With HSE06 on r2SCAN geometries, we obtain for an O atom (bonded to 4 In and 1 Zn; 2.56 Å from the defect) at an O vacancy holding one H (charge +1; as H on metal; the missing O was bonded to 2 In and 1 Ga; nearest metals Ga at 1.8 Å, In at 2.0 Å, In at 2.4 Å, Zn at 3.2 Å and Zn at 3.3 Å) in non-crystalline InGaZnO4 formed by cooling at 3 kelvin per picosecond (remark: such values missed their lab check; a learned potential made the glass) an oxygen-17 quadrupolar coupling C_Q of -1.04 MHz.